DFT results

According to r2SCAN+rVV10, Na3Sr2YbBiAs2 (Amm2) has an average volume of sodium atoms by Bader partitioning of 9.7 Å3, an average volume of strontium atoms by Bader partitioning of 22.1 Å3, an average volume of ytterbium atoms by Bader partitioning of 21.6 Å3, an average volume of bismuth atoms by Bader partitioning of 58.8 Å3 and an average volume of arsenic atoms by Bader partitioning of 46.3 Å3.
According to r2SCAN+U, MnFe3Sb2(PO4)6 (P1) has an elastic tensor component C45 of -3.7 GPa, an elastic tensor component C46 of 3.4 GPa and an elastic tensor component C56 of 3.8 GPa.
At the DFT (r2SCAN) level, Ca3Co2Ga7 (Cmmm) shows a (ρλ)_max (worst transport axis) of 97.6 ×10⁻¹⁶ Ω m².
According to DFT (r2SCAN), HfTiAs2 (P-3m1) has a R(450 nm) of 40 %, a R(550 nm) of 47 %, a R(633 nm) of 49 % and a R(650 nm) of 49 %.
According to r2SCAN+rVV10, KCuPaSe4 (P21/m) has a Vzz(K) of 0.93 ×10²¹ V/m², an asymmetry parameter of the electric field gradient at K of 0.78, a K NQCC (absolute value) of 1.36 MHz, a highest NQR transition frequency for K of 0.747 MHz, a Vzz(Cu) of -4.27 ×10²¹ V/m² and an asymmetry parameter of the electric field gradient at Cu of 0.64.
At the DFT (r2SCAN) level, MgMnFe2C (P4/mmm) shows a Vzz(Mg) of 0.15 ×10²¹ V/m², an asymmetry parameter of the electric field gradient at Mg of 0.23, a Mg NQCC (absolute value) of 0.702 MHz, a highest NQR transition frequency for Mg of 0.208 MHz, a Vzz(Mn) of -9.82 ×10²¹ V/m² and an asymmetry parameter of the electric field gradient at Mn of 0.01.
According to DFT (r2SCAN), Ag4Au5 (I4/mmm) has a mean atomic volume of 17.5 Å^3/atom.
At the DFT (r2SCAN) level, Sr2TiIrO6 (Fm-3m) shows a B0 of 196 GPa.